DFT results

Calculations on the (100) surface of Al3Ti2 [I4/mmm] (7.0 Å film) with GGA-PBEsol yield an electronic density of states near the Fermi level (within about 0.2 eV) of 0.723 states/eV per atom.
Calculations on the (100) surface of AlBaMgPt2 [I-4m2] (6.4 Å film) with DFT-LDA yield an electronic density of states near the Fermi level (within about 0.2 eV) of 0.451 states/eV per atom.